DFT results

compound & symmetry & system & functional & work function [eV] \\
\hline
rhombohedral N9 O4 Zr12(0001) surface & R3̄m & - & r2SCAN & 4.52 \\
trigonal Ni2 Pt7(21̄1̄1) surface & P3̄1m & - & RPBE & 5.34 \\
tetragonal Nb4 S4 Ti1(110) surface & I4/m & - & r2SCAN & 3.45 \\
hexagonal Ir6 W1(123̄0) surface & P6₃/m & - & r2SCAN & 5.26 \\
tetragonal Ir1 Zr2(101) surface & I4/mcm & - & r2SCAN & 3.75 \\
orthorhombic Ag1 Al3 Sc1(151) surface & Cmmm & - & r2SCAN & 4.06 \\
orthorhombic Ir1 Os3(001) surface & Pmmn & - & r2SCAN & 5.27 \\
Sc3O4 & Cmcm & (001) surface & r2SCAN & 3.72 \\